DFT results

Formula  Case  Method  Remark  Shortest lattice parameter of the pseudocubic cell [Å]  Median of the three pseudocubic lattice parameters [Å]  Longest pseudocubic lattice constant [Å]
antipolar orthorhombic Pbca HfO2 with cation fractions of 9.38% lanthanum and 9.38% phosphorus  zero stress, one Hf26La3P3O64 special quasirandom structure (SQS)  r2SCAN+rVV10  not checked against measurements  5.034  5.069  5.306
monoclinic (P21/c) HfO2 with Sr on 3.12% of the cation sites and W on 3.12% of the cation sites  stress-free, one quasi-random Hf30SrWO64 cell  PBEsol  not checked against measurements  5.111  5.189  5.272
polar Pca2₁ phase of ZrO2 with 6.25 cat.% Ca and compensating vacancies on 3.12% of O sites  film constrained in plane to the (001) net of the polar phase, biaxially strained by +2%, own lowest-energy orientation, alloy modeled by one Zr30Ca2O62 SQS  r²SCAN  not checked against measurements  5.044  5.203  5.344
monoclinic P21/c HfO2 co-doped with Sr (6.25%) and Mo (6.25%) on the cation sublattice  zero stress, one Hf28Sr2Mo2O64 special quasirandom structure (SQS)  r²SCAN  not checked against measurements  5.142  5.203  5.327
tetragonal (P42/nmc) Hf0.5Zr0.5O2 with Mg on 3.12% of the cation sites, compensating vacancies on 1.56% of the O sites and uncompensated vacancies on 1.56% of the O sites  stress-free, one quasi-random Zr16Hf15MgO62 cell  PBEsol  not checked against measurements  5.056  5.061  5.155
antipolar orthorhombic Pbca ZrO2 with an indium cation fraction of 6.25% and a compensating oxygen-vacancy concentration of 1.56% of O sites  film constrained in plane to the (111) net of the polar phase, biaxially strained by +2%, own lowest-energy orientation, alloy modeled by one Zr30In2O63 SQS  LDA  not checked against measurements  5.044  5.096  5.245
monoclinic P21/c phase of HfO2 with 3.12% of the O atoms removed for charge compensation and 12.5% of the cations replaced by Y, layer by layer, in adjacent cation planes normal to the b axis of the ferroelectric phase  no external stress, supercell composition Hf28Y4O62  HSE06  not checked against measurements  5.178  5.201  5.313
magnesium and niobium co-doped tetragonal-phase Hf0.5Zr0.5O2 (P42/nmc), at 6.25% and 12.5% of cation sites, respectively  zero stress, one Hf13Zr13Nb4Mg2O64 special quasirandom structure (SQS)  LDA  not checked against measurements; the tetragonal cell is distorted, and is tetragonal only on average  5.004  5.006  5.122
tetragonal (P42/nmc) Hf0.5Zr0.5O2 with Al on 6.25% of the cation sites, Ti on 3.12% of the cation sites and compensating vacancies on 1.56% of the O sites  stress-free, one quasi-random Zr15Hf14Al2TiO63 cell  PBEsol  not checked against measurements; the tetragonal cell is distorted, and is tetragonal only on average  5.046  5.054  5.179
antipolar orthorhombic (Pbca) Hf0.5Zr0.5O2 with Y on 12.5% of the cation sites and compensating vacancies on 3.12% of the O sites  clamped to the polar phase's (111) plane at 0% biaxial strain, in its own lowest orientation, one quasi-random Hf14Zr14Y4O62 cell  r2SCAN+rVV10  not checked against measurements  5.064  5.132  5.237
antipolar orthorhombic Pbca Hf0.5Zr0.5O2 with a barium cation fraction of 3.12% and a compensating oxygen-vacancy concentration of 1.56% of O sites  film constrained in plane to the (111) net of the polar phase, biaxially strained by -3%, own lowest-energy orientation, alloy modeled by one Zr16Hf15BaO63 SQS  LDA  not checked against measurements  4.928  5.003  5.152
antipolar orthorhombic Pbca ZrO2 with cation fractions of 9.38% scandium and 9.38% vanadium  zero stress, one Zr26Sc3V3O64 special quasirandom structure (SQS)  r2SCAN+rVV10  not checked against measurements  4.986  5.053  5.221
non-polar orthorhombic (Pbcn) HfO2 with Gd on 6.25% of the cation sites and compensating vacancies on 1.56% of the O sites  clamped to the polar phase's (001) plane at -3% biaxial strain, in its own lowest orientation, one quasi-random Hf30Gd2O63 cell  r2SCAN+rVV10  not checked against measurements  4.885  5.093  5.751
monoclinic P21/c ZrO2 co-doped with Sc (12.5%) and W (6.25%) on the cation sublattice  zero stress, one Zr26Sc4W2O64 special quasirandom structure (SQS)  r²SCAN  not checked against measurements  5.129  5.203  5.307
antipolar orthorhombic Pbca HfO2 with a lanthanum cation fraction of 6.25% and a compensating oxygen-vacancy concentration of 1.56% of O sites  film constrained in plane to the (111) net of the polar phase, biaxially strained by -2%, own lowest-energy orientation, alloy modeled by one Hf30La2O63 SQS  LDA  not checked against measurements  4.940  5.003  5.169